In-Ga-O in the amorphous phase (In:Ga at. ratio 1:5), Ga atom (bonded to 4 O and 1 H; to 4 O without the defect; 1.79 Å from the defect) at an O vacancy holding one H (charge -1; as H on metal; the missing O was bonded to 3 Ga; nearest metals Ga at 1.8 Å, Ga at 1.8 Å, Ga at 2.6 Å, Ga at 3.4 Å and Ga at 3.5 Å)
functional: r²SCAN
remark: not checked against measurements; a learned potential made the glass; metals trap two of the electrons, and in HSE06 such forms are almost never as stable as charge +1; includes a lasting rearrangement of the glass; without the cell's charged background, about 0.2 eV higher per unit of positive charge; with the core hole its sign may differ
initial-state Ga 1s core-level binding energy shift relative to the Ga average in the defect-free film: 0.52 eV
defect-induced initial-state shift in the Ga 1s binding energy of the same atom: 0.04 eV

am-Ga2O3, Ga atom (bonded to 5 O; 3.77 Å from the defect) at an O vacancy holding one H (charge -1; as H on metal; the missing O was bonded to 3 Ga; nearest metals Ga at 1.4 Å, Ga at 1.5 Å, Ga at 2.6 Å, Ga at 2.8 Å and Ga at 3.4 Å)
functional: r²SCAN
remark: not checked against measurements; a learned potential made the glass; the structure isn't a minimum in HSE06; metals trap two of the electrons; without the cell's charged background, about 0.2 eV higher per unit of positive charge; with the core hole its sign may differ
initial-state Ga 1s core-level binding energy shift relative to the Ga average in the defect-free film: -0.13 eV
defect-induced initial-state shift in the Ga 1s binding energy of the same atom: -0.01 eV

amorphous Ga-Zn oxide (Ga:Zn = 5:1), Ga atom (with a share of the trapped electrons; neighbours O at 1.90, 1.96 and 1.99 Å; nearest metal Zn at 2.60 Å; 1.54 Å from the defect) at an O vacancy (charge 0; the missing O was bonded to 1 Ga and 2 Zn; nearest metals Ga at 1.5 Å, Zn at 1.6 Å, Zn at 2.5 Å, Ga at 3.2 Å and Ga at 3.5 Å)
functional: r²SCAN
remark: not checked against measurements; a learned potential made the glass; with the core hole its sign may differ
initial-state Ga 1s core-level binding energy shift relative to the Ga average in the defect-free film: -0.19 eV
defect-induced initial-state shift in the Ga 1s binding energy of the same atom: 0.02 eV